Simulation summary

Ge2NbSb2Zr in P4mm, #99, -3% (001) biaxial strain, out-of-plane dimension fixed | MACE-MPA-0 (machine-learned potential) | energy relative to the unstrained cell: 43.48 meV/atom | mean in-plane stress, positive in tension: -12.56 GPa
PbSeSnTe in P21/m, #11, shear strain of +3.6% between the [100] and [010] directions | PBEsol | energy relative to the unstrained cell: 3.612 meV/atom | shear stress: 1.097 GPa